DFT (r2SCAN) run on α-quartz SiO2 (P3221), C on Si's site next to interstitial Cu, charge +1, atom: O with 1 C at 1.45 Å, 1 Si at 1.68 Å and 1 Cu at 2.06 Å, 1.4 Å from the defect finished: ground-state Bader charge of O = -1.36 e, defect-induced change in the Bader charge on oxygen = 0.27 e
DFT (r2SCAN) run on baddeleyite-type HfO2, pair made of H at an interstitial site and a Sn substitutional on Hf (H(i)–Sn(Hf)), net charge +1 e finished: O Bader charge averaged over 3 atoms located 3.1 Å from the center of the defect = -1.35 e, Bader effective charge of an individual Hf atom at a distance of 3.1 Å from the defect center = 2.64 e, Bader effective charge of an individual O atom at a distance of 3.2 Å from the defect center = -1.31 e, Bader effective charge of an individual O atom at a distance of 3.3 Å from the defect center = -1.34 e, Bader effective charge of an individual O atom at a distance of 3.6 Å from the defect center = -1.30 e, Bader effective charge of an individual Hf atom at a distance of 4.1 Å from the defect center = 2.65 e